Computed values

[rVV10] monoclinic C34H16 (P21/c): harmonic mean of the directional hole effective masses = 2.541 m_0
[EAM (force field)] rhombohedral Ta3Mo4 (R3m): average volume per atom = 16.5 Å3/atom
[r²SCAN] C14H24Pb2 (C2/m) (remark: doubtful: it includes the strain energy of another functional's geometry): formation enthalpy = 0.02 eV atom⁻¹
[r²SCAN] orthorhombic Co3PtPdNi7 (Fmmm): DOS near EF (about ±0.4 eV) = 1.052 states/eV per atom, degree of spin polarisation around EF = -73.30 %, highest spin magnetic moment among all atomic sites = 2.125 μ_B